{"compound": "W12Si23Bi4As", "space_group": "P4/nmm", "method": "DFT (r2SCAN)", "net magnetic moment μ [Bohr magnetons per atom]": 0.00}
{"compound": "Au2 Mg1 O4", "space_group": "C2/c", "system": "temperature: 300", "method": "Boltzmann equation in PET-MAD, on a structure that the potential relaxed and DFT didn't", "relative coherence contribution to the lattice thermal conductivity at 300 K (BTE, machine-learned potential) [%]": 7.11, "proportion of heat-carrying phonon scattering due to 4-phonon interactions at 300 K (Peierls-Boltzmann equation, machine-learning force field) [%]": 11.8, "phonon mean free path at 50% cumulative lattice thermal conductivity at 300 K (BTE, machine-learning potential) [nm]": 19.5, "lattice contribution to the a-axis thermal conductivity at 300 K (MLFF + BTE) [W/(m K)]": 3.57, "κ_lat along the b axis at 300 K from the phonon Boltzmann equation with a machine-learned potential [W/(m K)]": 3.80, "lattice contribution to the c-axis thermal conductivity at 300 K from Boltzmann transport theory with a machine learning potential (MLP) [W/(m K)]": 5.77}
{"compound": "Bi1 Cs1 Rb1 Sb1", "space_group": "P212121", "method": "r2SCAN+rVV10", "net magnetic moment μ [Bohr magnetons per atom]": 0.00}
{"compound": "Sn2PSe", "space_group": "R-3m", "system": "(10-17) surface", "method": "DFT (r2SCAN)", "vacuum work function [eV]": 4.51}
{"compound": "Pb3Bi2Te6", "space_group": "Fddd", "system": "(113) surface", "method": "r2SCAN+rVV10", "γ_surf [J m-2]": 0.36}
{"compound": "Zn2SnS4", "space_group": "I-42m", "method": "r2SCAN, static, by perturbation theory", "powder average of the second-order non-linear coefficient d at zero frequency [pm/V]": 19.37, "maximum static SHG coefficient for parallel polarizations [pm/V]": 26.46}
{"compound": "Hf8 Li16 Mo7 O48 W1", "space_group": "R3", "method": "r2SCAN+U", "modulus of rigidity [GPa]": 77, "E-modulus [GPa]": 189}
{"compound": "Hf1 Mg1 O6 Te1", "space_group": "P312", "method": "hybrid DFT (HSE06)", "computed band-gap energy [eV]": 5.10}